Computed values

Task: estimate the r²SCAN+rVV10 result for the W(110)/w-Al0.67Sc0.33N(0001)/W(110) capacitor in short circuit (8 cation planes thick, ordered alloy with zigzag chains of the rarer cation, bcc W strained to fit the film, abrupt single-domain model, with 1 N added for each outermost cation at its top interface, polarized toward the top interface, at the interface that the polarization points toward) (remark: not checked against measurements).
Answer: number of contacts from film Al to electrode W, normalized by interface area 7.2 per nm², minimum distance between Al in the film and W in the electrode 3.29 Å and average Al(film)–W(electrode) bond length 3.33 Å